[r2SCAN+rVV10] tetragonal SrIn2Se4 (No. 97): electron density of states mass = 0.49 m_e, effective density of conduction states at 300 K = 8.5e+18 per cm³, distance to the next conduction band = 1.39 eV, hole mass = 0.86 m_e, hole density of states mass = 2.4 m_e, effective density of valence states at 300 K = 9.1e+19 per cm³
[r2SCAN] tetragonal Y2Ni2Ga7Ge (No. 107): states at the Fermi level = 0.31 per eV per atom
[r2SCAN] tetragonal Mg3AgSn2 (No. 123): energy of formation = -0.10 eV/atom
[r2SCAN+rVV10] triclinic RbAgNb4P2S20 (No. 1): mean Bader charge (Rb) = 0.87 e, mean Bader charge (Ag) = 0.46 e, mean Bader charge (Nb) = 1.72 e, mean Bader charge (P) = 1.64 e, mean Bader charge (S) = -0.57 e
[r2SCAN+rVV10 shifted to the HSE06 gap] monoclinic Cs3Ba2NpSe6 (No. 12): refractive index at long wavelengths = 2.28, electronic permittivity = 5.21, refractive index at 589 nm = 2.67, birefringence at long wavelengths = 0.077, birefringence at 589 nm = 0.438, onset of direct absorption at 1 per μm = 1.62 eV
[r2SCAN] orthorhombic CuAu3Al (No. 63): elastic constant (C11) = 199 GPa, elastic constant (C12) = 143 GPa, elastic constant (C13) = 110 GPa, elastic constant (C22) = 156 GPa, elastic constant (C23) = 147 GPa, elastic constant (C33) = 197 GPa
[r2SCAN+rVV10] monoclinic Rb2TlBi (No. 11): nearest neighbours (Tl–Bi) = 3.08 Å, nearest neighbours (Rb–Tl) = 3.75 Å
[r2SCAN+rVV10] orthorhombic RbHTe (No. 38): nearest neighbours (H–H) = 0.75 Å, nearest neighbours (Te–Te) = 2.82 Å, nearest neighbours (Rb–H) = 3.06 Å
[r2SCAN] tetragonal Hf2MoRu (No. 123): calculated band gap = 0.00 eV
[r2SCAN] rhombohedral Y4MgZn2Al (No. 166): reflectance (450 nm) = 53 %, reflectance (550 nm) = 53 %, reflectance (633 nm) = 50 %, reflectance (650 nm) = 50 %
[r2SCAN] Ag3Au3Al2 (Pmmm) (remark: elastically unstable): density = 12 g/cm³
[r2SCAN] tetragonal Ti4Mn3Au (No. 123): density = 7.94 g/cm³
[r2SCAN] rhombohedral Mg4Pt2Cu (No. 166): energy of formation = -0.61 eV/atom
[r2SCAN] hexagonal Y3Co11B4 (No. 191): nearest neighbours (Co–B) = 2.04 Å, nearest neighbours (Co–Co) = 2.42 Å, nearest neighbours (Y–Co) = 2.88 Å
[r2SCAN] Au5Sn (Cmmm): nearest neighbours (Au–Au) = 2.90 Å, nearest neighbours (Au–Sn) = 2.96 Å
[r2SCAN] monoclinic SrPd3P (No. 8): mean Bader basin volume (Sr) = 17.7 Å³, mean Bader basin volume (Pd) = 20.5 Å³, mean Bader basin volume (P) = 15.5 Å³